[scalar-relativistic r2SCAN] single gas-phase pair of neutral Cl and Ar atoms, for the lowest-energy unrestricted determinant found: ⟨S^2⟩ at 0.45 Å separation = 0.75, ⟨S^2⟩ at 0.5 Å separation = 0.75, ⟨S^2⟩ at 0.6 Å separation = 0.75, ⟨S^2⟩ at 0.7 Å separation = 3.76, ⟨S^2⟩ at 0.8 Å separation = 0.75, ⟨S^2⟩ at 0.9 Å separation = 0.75
[scalar-relativistic r2SCAN] single gas-phase pair of neutral O and Zr atoms, for the lowest-energy unrestricted determinant found: ⟨S^2⟩ at 1 Å separation = 2.00, ⟨S^2⟩ at 1.1 Å separation = 2.00, ⟨S^2⟩ at 1.2 Å separation = 2.00, ⟨S^2⟩ at 1.3 Å separation = 2.00, ⟨S^2⟩ at 1.4 Å separation = 2.01, ⟨S^2⟩ at 1.5 Å separation = 2.01